Simulation summary

With HSE06+D3, we obtain for MoTeSe [Pnnm, orthorhombic] a calculated smallest direct band-gap energy Eg,dir of 1.16 eV, a density of 8.01 g/cm3 and an energy above the convex hull of competing phases of 11 meV atom⁻¹.

Calculations on Cs2PdI4 [P4/mmm, tetragonal] with r2SCAN+rVV10 with independent particles and HSE06's gap, where absorption reaches 1 per μm (remark: by direct transitions alone, 0.85 eV above the indirect gap) yield an absorption onset (α = 1 μm⁻¹) of 2.72 eV.